monoclinic Ge2Rb2S5 (C2/c) was studied in r²SCAN+rVV10, where its shear modulus G equals 8 GPa and its Young's modulus E equals 20 GPa.
Within r²SCAN, LuBi2O4Br (P4/mmm) is found to have a net magnetization of 0.0 μ_B/atom.
orthorhombic Al8O14Si (Pmc2_1) was studied in r²SCAN, where its D_calc equals 2.99 g/cm³, its energy relative to competing phases equals 104 meV/atom and its energy of cohesion equals 6.35 eV per atom.
Within r²SCAN, ScTi2Co3 (P4/mmm) is found to have a D_calc of 6.25 g/cm³, an energy relative to competing phases of -5 meV/atom, an energy of cohesion of 4.99 eV per atom and a DOS at the Fermi level of 0.38 per eV per atom.
orthorhombic Cd2Mg2SeTe3 (Cmm2) (light: 638, lifetime: 1, gap: HSE06, bands: semilocal) was studied in AMSET (on r²SCAN's bands), where its μ_n in the cell equals 231.8 cm²/Vs and its μ_h in the photovoltaic cell equals 21.3 cm²/Vs.
L10 MnPd (P4/mmm) was studied in LDA, where its stabilisation energy of non-collinear magnetic order with respect to the lowest-energy collinear order equals 0.0 meV per magnetic atom, its noncollinear stabilization energy with the crystal structure held fixed equals 0.0 meV per magnetic atom, its noncoplanar energy gain ΔE vs. the lowest collinear or coplanar spin arrangement equals 0.0 meV per magnetic atom, its stabilisation energy of the lowest-energy order found (collinear or non-collinear) with respect to the candidate's own magnetic order equals 0.0 meV per magnetic atom, its net magnetic moment per magnetic atom with unconstrained spin directions equals 0.00 μ_B and its μ₀M (noncollinearity allowed) equals 0.00 T.
Within diffusion Monte Carlo on cohesion (with LDA's fixed nodes), orthorhombic cyanogen (C2N2) (Pbca) is found to have a DMC cohesive energy of 5.503 eV per atom.
triclinic copper(II) hexafluorotitanate (CuTiF6) (P-1) was studied in r²SCAN+U+rVV10, where its D_calc equals 3.90 g/cm³ and its energy relative to competing phases equals -22 meV/atom.
Within r²SCAN, CaTi2SnO6 (Amm2) is found to have a shear modulus G of 53 GPa and a Young's modulus E of 134 GPa.
tetragonal Ta2Te (P4/nmm) was studied in linear response in r²SCAN, where its EPC constant λ calculated with r2SCAN equals 1.28.
orthorhombic potassium formate (KHCO2) (Cmcm) was studied in r²SCAN, where its average volume per atom equals 14 A^3/atom.
Within r²SCAN, α-silicon nitride is found to have a D_calc of 3.19 g/cm³, an energy relative to competing phases of -497 meV/atom and an energy of cohesion of 6.02 eV per atom. In experiments on it, the density is 3.2 g/cm³ (α, 300 K) and the cohesive energy is 3993.2 kJ/mol (α).
Within r²SCAN, Ta4MoFe (P4/mmm) is found to have a D_calc of 14.82 g/cm³, an energy relative to competing phases of 17 meV/atom, an energy of cohesion of 7.08 eV per atom and a DOS at the Fermi level of 0.56 per eV per atom.
Within r²SCAN+U, orthorhombic CoCs2O4Si (Cmc2_1) is found to have a bulk modulus B_0 of 39 GPa.
Within r²SCAN, the (10-11) face of rhombohedral Cd3Cu2P10 (R3m) (remark: may be polar) is found to have a surface energy per unit area of 0.7 J/m2.
cubic N3OTi3 (I-43m) was studied in r²SCAN, where its shear modulus G equals 125.3 GPa and its Young's modulus E equals 304 GPa.
wurtz-stannite CdLi2S4Si was studied in r²SCAN, where its D_calc equals 2.84 g/cm³, its energy relative to competing phases equals -31 meV/atom and its energy of cohesion equals 3.73 eV per atom. In experiments on CdLi2S4Si (Pmn21), the density is 2.88 g/cm³ (orthorhombic, X-ray density).
tetragonal tungsten bronze Ba3O15Ta5 was studied in r²SCANh, where its E_form equals -3.3 eV per atom.
monoclinic ordered Sc2Te2.5Se0.5 (C2/m) was studied in r²SCAN, where its shear modulus G equals 24 GPa and its Young's modulus E equals 60 GPa.
rhombohedral potassium metaantimonate (KSbO3) (R-3) was studied in r²SCAN+rVV10, where its D_calc equals 4.57 g/cm³, its energy relative to competing phases equals 12 meV/atom and its energy of cohesion equals 4.29 eV per atom.
Within r²SCAN+rVV10, rhombohedral GeInTe (R-3m) is found to have a net magnetization of 0.0 μ_B/atom.
rhombohedral H4TiV (R-3m) was studied in derived from the RPA on formation and cohesion (on r²SCAN's orbitals), where its random-phase approximation (RPA) formation energy E_f normalized per H atom equals -0.409 eV.
monoclinic Ba3Mg2O14Si4Sr (Cm) was studied in r²SCAN, where its E_form equals -3.2 eV per atom.
The (010) face of orthorhombic yttrium(III) selenide (Y2Se3) (Fddd) was studied in r²SCAN, where its ionization energy equals 5.5 eV.
Within derived from the RPA on the spins' coupling (on r²SCAN+U's orbitals), rhombohedral CdNi2O6Te (R3) is found to have an E_FM − E_AFM for the lowest antiparallel configuration (RPA) of 29 meV per magnetic atom.
Within HSE, tetragonal K4Te4Zr (P4_2/nmc) is found to have a computed electronic band gap of 2.9 eV.
Within r²SCAN+rVV10, cubic PRhS (P2_13) is found to have a shear modulus G of 118 GPa and a Young's modulus E of 290 GPa.
Within r²SCAN, CoAs (Pnma) is found to have a net magnetization of 0.2 μ_B/atom.
AgIn3As2Se2 (P-4m2) was studied in r²SCAN+rVV10, where its computed electronic band gap equals 0.0 eV.
monoclinic Fe5Ge2 (C2/m) was studied in r²SCAN+rVV10, where its maximum local moment m_max equals 2.71 μ_B, its μ_0M_s equals 1.75 T, its Fermi-level spin polarization magnitude equals 39 % and its energy of the lowest non-ferromagnetic order relative to the ferromagnetic state equals 71 meV per magnetic atom.
The (112) face of double perovskite strontium copper tellurate was studied in r²SCAN, where its surface energy per unit area equals 1.1 J/m2.
Within r²SCAN+rVV10, hexagonal GeMgPt2 (P6_3/mmc) is found to have an E_form of -0.6 eV per atom.